With r2SCAN on HSE06 geometries, we obtain for a nearest-neighbor Si_Al–N_O pair in sapphire (alumina) (charge -1, spin 1/2, about C1 symmetry, nucleus: O with 3 Al at 1.78 to 1.90 Å, 2.36 Å from the atom with the most spin) (remark: this charge is never the stable one) a quadrupole coupling eQVzz/h of ¹⁷O of 2.28 MHz and a net spin on the atom (in its Voronoi cell) of 0.070 electrons. With HSE, we obtain for a nearest-neighbor Nb_Hf–N_O pair in monoclinic hafnium oxide (P2_1/c, monoclinic) (charge -1, spin 1/2, on the O site with 4 Hf at a mean 2.20 Å, about C1 symmetry, nucleus: Nb with 6 O at 2.05 to 2.26 Å and 1 N at 2.12 Å, part of the defect and with the most spin) (remark: not checked against measurements) a quadrupole coupling eQVzz/h of ⁹³Nb of -126 MHz and a field-gradient asymmetry η of 0.46. Calculations on the band of the bend of SiH bonded to three Rh (2 modes per cell) at the reacting site after the step SiH2Cl* → SiH2* + Cl* (earlier: SiH2Cl2 dissociates at its bond to Cl) on bare Rh(111) (1.0 nm² cell) with rev-vdW-DF2 (remark: such values missed their lab check in r2SCAN+rVV10; the product may have lower forms) yield a harmonic wavenumber (intensity-weighted mean) of 472 cm-1. With r²SCAN, we obtain for a Ga atom (bonded to 5 O; to 4 O without the defect; 3.11 Å from the defect) at an O vacancy (charge +2; the missing O was bonded to 4 Ga; nearest metals Ga at 2.0 Å, Ga at 2.1 Å, Ga at 2.5 Å, Ga at 2.7 Å and Ga at 3.1 Å) in Ga2O3 (amorphous) (remark: not checked against measurements; a learned potential made the glass; without the cell's charged background, about 0.2 eV higher per unit of positive charge; with the core hole its sign may differ) an initial-state Ga 1s binding-energy shift (relative to its element's mean in the defect-free film) of -0.30 eV and an initial-state Ga 1s binding-energy shift (relative to the same atom without the defect) of -0.26 eV.